Simulation summary

formula; symmetry; functional; lowest q = 0 optical phonon frequency ν_opt (minus sign if imaginary) [cm-1]; average lattice thermal conductivity at 300 K [W m-1 K-1]; mean phonon thermal conductivity κph at 300 K, excluding phonon-isotope scattering [W m-1 K-1]
Ga3Al3P4As2; Pmm2; r²SCAN; 71.68; 30.54; 31.08